Computed values

adsorbate-free W(100), one impact of a neutral 8 eV He atom, incidence along the surface normal, impact parameters of 1.45 Å and 1.70 Å with respect to two first-layer W atoms, surface temperature 0 K, depth counted downward from the top host atom / r2SCAN molecular dynamics (remark: one trajectory, not a mean) / ΔPE at 24.2 fs: 6.27 eV / ΔPE at 27.6 fs: 4.44 eV / ΔPE at 36.5 fs: 1.83 eV / ΔPE at 43.8 fs: 0.43 eV / ΔPE at 47.3 fs: 0.35 eV / ΔPE at 54.3 fs: 0.36 eV
Cl-terminated Si(100)-(2×1) (one Cl per dimer atom), one impact of a neutral 50 eV Ar atom, incident at 75° from the normal, on a line that passes 0.97 Å from Cl 1.9 Å above the top and 0.70 Å from Cl 1.9 Å above the top, slab at 0 K, depths below the host's highest atom, negative above it / r2SCAN molecular dynamics (remark: one trajectory, not a mean) / ΔPE at 0.8 fs: -0.02 eV / ΔPE at 5 fs: 0.00 eV / ΔPE at 9.2 fs: 0.02 eV / ΔPE at 13.4 fs: 0.04 eV / ΔPE at 17.6 fs: 0.03 eV / ΔPE at 21.7 fs: 0.05 eV
bare Ru(0001), one impact of a neutral 25 eV Cl atom, incident along the normal, aimed at a point 0.1 Å from the highest Ru atom, on a line that passes 0.10 Å from Ru at the top and 1.48 Å from Ru 2.0 Å below the top, slab at 0 K, depths below the host's highest atom, negative above it / r2SCAN molecular dynamics (remark: one trajectory, not a mean) / ΔPE at 38.6 fs: 7.81 eV / ΔPE at 81.4 fs: 13.25 eV / ΔPE at 123.4 fs: 14.87 eV
adsorbate-free monoclinic HfO$_2$($\bar{1}$11), one impact of a neutral 35 eV Ar atom, θ = 0° from the surface normal, impact parameter b = 0.80 Å (O, depth 1.2 Å) and 1.59 Å (Hf, depth 1.2 Å), T$_{slab}$ = 0 K, depth = 0 at the topmost host atom, negative above / r2SCAN molecular dynamics (remark: one trajectory, not a mean) / ΔPE at 337.8 fs: 13.16 eV